According to LDA, BaCaHfTiO6 (I-4) (-4.5% biaxial strain in the (001) plane) has a strain normal to the (001) plane of 3.543 %.

According to GGA-PBEsol, ordered Si0.5Ge0.25Sn0.25 (P-4m2) (+2% biaxial strain in the (001) plane) has a strain normal to the (001) plane of -1.703 %.

At the GGA-PBE level, WTeMo2O12 (I4mm) (+3% biaxial strain in the (001) plane) shows a strain normal to the (001) plane of -0.670 %.

At the GGA-PBEsol level, ordered Sc0.75In0.25N (I4/mmm) (+2% biaxial strain in the (001) plane) shows a strain normal to the (001) plane of -1.288 %.